DFT results

[r2SCAN+rVV10] ZnAu2GeTe4 (I-42m) (remark: has imaginary modes): largest imaginary phonon frequency = -12 cm⁻¹